Q: What does r2SCAN+rVV10 give for the reaction [C6H5N]H* + Hf(NMe2)4 → [C6H5N]Hf(NMe2)3* + HNMe2 (Hf(NMe2)4 = tetrakis(dimethylamido)hafnium) at a full inhibitor layer of aniline (bound by aniline → C6H6N* + ½ H2; 2.0 per nm²) on bare Co(0001) slab (1.47 nm² cell) (remark: an unconfirmed saddle)?
A: The Bader charge on the reacting H atom in the transition state is 0.47 e and the Bader charge on the reacting Hf atom in the transition state is 2.44 e.

Q: What does r2SCAN+rVV10 give for the reaction SiCl2(g) + H* → SiHCl2* (insertion in a surface bond) at a surface Si atom on H-covered 4H-SiC(0001) (0.98 nm² cell)?
A: The Bader charge on the reacting H atom in the transition state is -0.77 e.

Task: estimate the r2SCAN+rVV10 result for the reaction [C4H10O3P]H* + HfCl4 → [C4H10O3P]HfCl3* + HCl at a full inhibitor layer of butylphosphonic acid (bound by BuPO3H2 + OH* → PC4H10O3* + H2O; 3.3 per nm²) on amorphous HfO₂ with 6.7 OH/nm² (1.19 nm² cell) (remark: an unconfirmed saddle; one patch of a glass that a learned potential made).
Answer: Bader charge on the reacting H atom in the transition state 0.49 e, Bader charge on the reacting O atom in the transition state -1.49 e, Bader charge on the reacting Hf atom in the transition state 2.59 e and Bader charge on the reacting Cl atom in the transition state -0.53 e

Q: What does r2SCAN+rVV10 give for the reaction O-H* + RuO4 → O-RuO3(OH)* at a full inhibitor layer of pivalic acid (bound by tBuCOOH + OH* → C5H9O2* + H2O; 2.8 per nm²), less one molecule per cell, on amorphous SiO2 with 4.1 OH per nm² (1.45 nm² cell) (remark: one patch of a glass that a learned potential made; the slab has a lower form)?
A: The Bader charge on the reacting H atom in the transition state is 0.65 e and the Bader charge on the reacting Ru atom in the transition state is 2.43 e.

Q: What does r2SCAN+rVV10 give for the reaction N-H* + AlMe2(OiPr) → N-AlMe(OiPr)* + CH4 (first ligand exchange) on AlN(10-10) with NH₂ on every surface Al and H on every surface N, one per atom (0.93 nm² cell) (remark: other bonds change too)?
A: The Bader charge on the reacting H atom in the transition state is 0.38 e, the Bader charge on the reacting Al atom in the transition state is 2.48 e and the Bader charge on the reacting C atom in the transition state is -0.59 e.

Q: What does r2SCAN+rVV10 give for the etch step *OH + *OH → *O + H2O(g) (H2O forming from OH and a neighbouring OH; once the site has reacted with 2 HBr) on clean TiO₂(110) (rutile) (1.15 nm² cell) (remark: sensitive to the slab's thickness)?
A: The Bader charge on the reacting H atom in the transition state is 0.63 e.

Q: What does r2SCAN+rVV10 give for the reaction C7H5O* + H2O → benzaldehyde + OH* at a full inhibitor layer of benzaldehyde (bound by benzaldehyde → C7H5O* + ½ H2; 2.0 per nm²) on bare W(110) (1.48 nm² cell)?
A: The Bader charge on the reacting H atom in the transition state is 0.43 e.

Q: What does r2SCAN+rVV10 give for the reaction [C6H4N3]H* + Hf(NMe2)4 → [C6H4N3]Hf(NMe2)3* + HNMe2 (Hf(NMe2)4 = tetrakis(dimethylamido)hafnium) at a full inhibitor layer of benzotriazole (bound by benzotriazole → C6H5N3*; 1.9 per nm²) on bare Ru(0001) slab (1.57 nm² cell)?
A: The Bader charge on the reacting H atom in the transition state is 0.47 e and the Bader charge on the reacting Hf atom in the transition state is 2.47 e.

Q: What does r2SCAN+rVV10 give for the reaction C4H12NOSi* + H2O → C4H13NOSi + OH* at a full inhibitor layer of bis(dimethylamino)dimethylsilane (bound by SiMe2(NMe2)2 + H* → SiC4H12N* + C2H7N; 1.4 per nm²) on Cu2O(100) with 5.6 bridging OH per nm² (a model of copper's native oxide) (1.43 nm² cell) (remark: the saddle may be that of another motion)?
A: The Bader charge on the reacting H atom in the transition state is 0.60 e.

Task: estimate the r2SCAN+rVV10 result for the reaction MoCp2H2 → MoH(C5H5)2* + H* (MoCp2H2 = bis(cyclopentadienyl)dihydridomolybdenum) at a full inhibitor layer of bis(dimethylamino)dimethylsilane (bound by SiMe2(NMe2)2 → SiC6H17N2* + ½ H2; 2.0 per nm²), less one molecule per cell, on bare Mo(110) slab (1.54 nm² cell).
Answer: Bader charge on the reacting H atom in the transition state -0.46 e

Q: What does r2SCAN+rVV10 give for the reaction N-H* + SiMe3(NEt2) → N-SiMe3* + HNEt2 (SiMe3(NEt2) = (diethylamino)trimethylsilane) on amorphous Si₃N₄ with surface densities of 4.3 NH₂ and 4.3 NH per nm² (1.16 nm² cell) (remark: one patch of a glass that a learned potential made; the slab has a lower form)?
A: The Bader charge on the reacting H atom in the transition state is 0.46 e and the Bader charge on the reacting Si atom in the transition state is 2.95 e.

Task: estimate the r2SCAN+rVV10 result for the reaction O-H* + AlCl3 → O-AlCl2* + HCl (first ligand exchange) on hydroxylated α-Al2O3(0001), with 15.3 bridging OH per nm² (1.37 nm² cell).
Answer: Bader charge on the reacting H atom in the transition state 0.44 e, Bader charge on the reacting Al atom in the transition state 2.54 e and Bader charge on the reacting Cl atom in the transition state -0.52 e